Simulation summary

With r2SCAN, we obtain for ZrTi3Cu4 (P4mm) (on the lattice of ZrTi3Au4) (remark: doubtful) an electron-phonon coupling constant λ of 0.406.
With HSE06, we obtain for FeAsTe (P2$_{1}$/c, #14) (-3% [010] uniaxial strain) a calculated band gap of 1.7 eV.
Calculations on BaHfAs2O8 (P-3) with rMS-RPBEl yield a calculated smallest direct gap of 4.388 eV.
Calculations on YNiSiN (P4/nmm, #129) (lattice fixed to that of LaNiSiN) with LDA yield a calculated band gap of 0.0 eV.
With PET-MAD-S 1.6 (machine-learned potential), we obtain for Ti$_{8}$CN (Fm-3m, #225) a formation energy of -0.6 eV per atom.
Calculations on Ir$_{6}$Zn$_{3}$ZrAl$_{2}$ (Immm, #71) (biaxially strained by -1.5% in the (100) plane) with r2SCAN yield a longest distance from Zr to its first shell of neighbours of 3.010 Å and a strain normal to the (100) plane of 1.206 %.
Calculations on Li$_{3}$PS$_{3}$ (R3m, #160) with r2SCAN yield a hole mass (harmonic mean over directions) of 1.978 m_e.
With TM, we obtain for Nb$_{3}$W$_{3}$Mo$_{3}$Mn$_{2}$Fe (Imm2, #44) (remark: doubtful: it includes the strain energy of another functional's geometry) a formation energy of 0.0 eV per atom.
With PET-MAD-S 1.6 (machine-learned potential), we obtain for Ti$_{5}$Mo (Cmmm, #65) a volume of 17 Å³ per atom.
With PBEsol, we obtain for RuNiSi$_{2}$ (P4mm, #99) a formation energy of -0.6 eV per atom.
Calculations on SrAgSb (P-6m2, #187) with PBEsol yield a calculated band gap of 0.0 eV.
With SG4, we obtain for ordered PtS$_{0.5}$Se$_{0.5}$ (P-4m2, #115) (-3% [110] uniaxial strain) (remark: without LO-TO splitting) a highest zone-center phonon of 434 cm⁻¹.
Calculations on YLuPdZnO$_{6}$ (R3, #146) with PBEsol yield an electron effective mass of 2.57 electron masses.
Calculations on RbScC2S2O4 (P-1) with r2SCAN yield a static dielectric constant of 8.
Calculations on Rb$_{2}$TlI$_{3}$ (Immm, #71) (biaxially strained by +1.5% in the (001) plane) with LDA (VWN) yield a calculated band gap of 3.2 eV.
With r2SCAN, we obtain for Bi$_{2}$ZrO$_{5}$ (Cmc2$_{1}$, #36) a lowest optical phonon at the zone centre (negative if imaginary) of 49.57 cm⁻¹, a mean electronic relative permittivity of 4.784 and a long-wavelength refractive index (mean over directions) of 2.187.